Calculated properties

We ran HSE06 hybrid DFT on neutral interstitial Mn (Mnᵢ) in K₂H₂MnOF₅ (P2₁/m) (44 atoms per supercell) (remark: not the ground state) and found that its net spin moment of the cell is 23 μB and its largest spin moment on one atom is 4.340 μB. When substitutional Zn on the Fe site (Zn_Fe) (next to 8 Fe) in D03-ordered Fe₃Al (1/24 substitution) is calculated with GGA-PBEsol (remark: doubtful), the net spin moment of the cell is 43.74 μB.